With DD-PBE0 on HSE06 geometries, we obtain for hafnium-site tungsten in monoclinic hafnium dioxide in P2₁/c, no. 14 (+1 charge state, S = 1/2, symmetry close to C1) a N↑ − N↓ summed over all Hf atoms of 0.03 electrons, a N↑ − N↓ summed over all O atoms of 0.21 electrons and a N↑ − N↓ summed over all W atoms of 0.76 electrons.